First-principles data

Q: What does r2SCAN+rVV10 give for a film of orthorhombic Si2CN4(100) on cubic InP(110)?
A: The ideal work of separation is 0.957 J m⁻², the minimum interfacial distance is 2.15 angstrom and the interface dipole is 0.590 eV.